Calculated properties

monoclinic hafnium(IV) oxide, niobium substituting for hafnium, net spin moment: 0 μB for charge +1, 1 μB for charge 0 | HSE06 hybrid DFT (remark: the host also self-traps holes; such barriers missed their lab check, and real ones can be far lower) | classical capture barrier from the configuration-coordinate curves (hole capture at charge 0): 2.43 eV | Marcus capture barrier (hole capture at charge 0): 2.18 eV
Cl occupying the oxygen site in amorphous 2:3:1 In-Ga-Zn oxide, E<sub>F</sub> at the CBM, chemical potentials referenced to ½Cl<sub>2</sub> and ½O<sub>2</sub> | HSE06 hybrid DFT (remark: a learned potential made the glass; not checked against measurements; some of its traps are shallow in r2SCAN, and may ionise in a larger cell) | standard deviation over sites of the formation energy (charge -1): 0.59 eV
α-quartz silicon(IV) oxide, complex of the copper interstitial and aluminum substituting for silicon, charge +1, spin 1/2, about C1 symmetry, nucleus: Al with 4 O at 1.67 to 1.81 Å, part of the defect, 2.73 Å from the atom with the most spin | PBEsol on HSE06 geometries (remark: the isotropic part lacks core polarization) | isotropic ²⁷Al hyperfine coupling a: -6.55 MHz | axial ²⁷Al hyperfine coupling b (A∥ = a + 2b): 0.68 MHz
the gas-phase dissociative electron attachment e⁻ + ZnMe(OSiMe3) → Zn(OSiMe3)⁻ + CH3 | r2SCAN-D4//ωB97X-D3(BJ) (remark: not checked against measurements) | thermochemical threshold energy at 0 K: 1.20 eV
the gas-phase reaction GeH3(iPr) → GeH4 + propene | ωB97M-V//PBE0-D3(BJ) (remark: not checked against measurements) | reaction enthalpy at 298 K: 97.5 kJ/mol | Gibbs energy of reaction at 298 K and 1 bar: 55 kJ/mol | Gibbs energy of reaction at 500 K and 1 bar: 26 kJ/mol | Gibbs energy of reaction at 700 K and 1 bar: -2 kJ/mol
wurtzite aluminium nitride (P6<sub>3</sub>mc, #186), arsenic substituting for aluminum, charge +1, spin 1/2, about Cs symmetry, nucleus: Al with 4 N at 1.87 to 1.89 Å, 1.88 Å from the atom with the most spin, mean of 2 alike | PBEsol on HSE06 geometries (remark: this charge is never the stable one; the isotropic part lacks core polarization) | isotropic ²⁷Al hyperfine coupling a: -3.42 MHz | axial ²⁷Al hyperfine coupling b (A∥ = a + 2b): 0.79 MHz
(111)-oriented CoSi<sub>2</sub> with a bare surface ending in the atomic planes Si, Co, Si, Mg atom (bonded to 3 C, and to Co and Si of the surface) of intact adsorbed MgCp2, adsorption density 0.91 nm⁻² | RPBE ΔSCF on r2SCAN+rVV10 geometries (remark: not checked against measurements; partly dissociated, with a bond stretched by over 18%) | core-level Mg 2p3/2 binding-energy shift (relative to Mg bonded to 10 C in gaseous MgCp2, after adding the adsorbate-free surface's work function): -0.96 eV
the reaction dmap* → CH3N(CH3)CH2C(CH3)O* + H* on Ni/Si-terminated NiSi(111), dmap: 1-dimethylamino-2-propoxide | optB88-vdW//rev-vdW-DF2 (remark: the same calculation in rev-vdW-DF2 missed its lab check) | activation barrier from the adsorbed reactant: 1.51 eV
amorphous In-Ga-Zn-O (In:Ga:Zn = 3:1:1), In atom (bonded to 6 O; 2.73 Å from the defect) at interstitial H (charge +1; as a hydroxyl; nearest metals In at 2.6 Å, In at 2.7 Å, Zn at 2.9 Å, In at 2.9 Å and In at 3.1 Å) | r2SCAN meta-GGA (remark: not checked against measurements; a learned potential made the glass; without the cell's charged background, about 0.2 eV higher per unit of positive charge; with the core hole its sign may differ) | initial-state In 1s binding-energy shift (relative to its element's mean in the defect-free film): 0.11 eV | initial-state In 1s binding-energy shift (relative to the same atom without the defect): -0.06 eV
bare C54 TiSi<sub>2</sub>(001) surface, reaction Hacac → C5H7O2* + H* (by C-H scission, with further changes of bonds; Hacac = acetylacetone (enol)), 1.57 nm² supercell | r2SCAN+rVV10 (remark: not checked against measurements; other bonds change too; the slab has a lower form) | reaction energy (from the separated reactants to the adsorbed products): -1.16 eV
*CHNH decomposition to *CH + *NH over the Si-terminated (021) facet of ZrSi<sub>2</sub> (lattice constants c < a < b) | RPBE//rev-vdW-DF2 | activation barrier from the adsorbed reactant: 0.96 eV
adsorbed CH<sub>3</sub>C(C)CH<sub>3</sub> on Ru(10-15) | optB88-vdW//rev-vdW-DF2 (remark: the same calculation in rev-vdW-DF2 missed its lab check) | formation energy (against CH4(g) and H2(g)): 2.34 eV
gas-phase electron–SnCl<sub>2</sub>I collision process yielding the SnClI⁺ fragment ion, a neutral Cl atom and 2 free electrons | B2GP-PLYP-D3(BJ)//ωB97X-D3(BJ) (remark: not checked against measurements) | thermochemical threshold energy at 0 K: 11.07 eV
gas-phase electron–NbO<sub>2</sub>Br collision process yielding the NbOBr⁺ fragment ion, a neutral O atom and 2 free electrons | B2GP-PLYP-D3(BJ)//ωB97X-D3(BJ) (remark: not checked against measurements) | thermochemical threshold energy at 0 K: 14.60 eV
InGaZnO<sub>4</sub> in a low-density amorphous state at 5.24 g/cm³, O atom (bonded to 2 In and 2 Zn; 3.07 Å from the defect) at interstitial H (charge -1; as H on metal; nearest metals In at 1.7 Å, Ga at 2.7 Å, Zn at 3.0 Å, Zn at 3.3 Å and Ga at 3.5 Å) | HSE06 on r2SCAN geometries (remark: such values missed their lab check; a learned potential made the glass; usually not the lowest form at this charge; the sign means little, as η is near 1) | quadrupole coupling C_Q of ¹⁷O: 3.63 MHz
pristine (0001) facet of alpha-Al<sub>2</sub>O<sub>3</sub>, band of the symmetric N-C stretch of CH3 bonded to N (mixed with the rock of CH3 bonded to N; one mode per cell) at the reacting site after the step SiMe3(NMe2) → SiMe3* + NMe2*, cell area 1.4 nm² | DFT (PBEsol) (remark: not checked against measurements; the product may have lower forms; rough, from few k-points) | infrared intensity (per cell, summed over both in-plane directions): 17 km/mol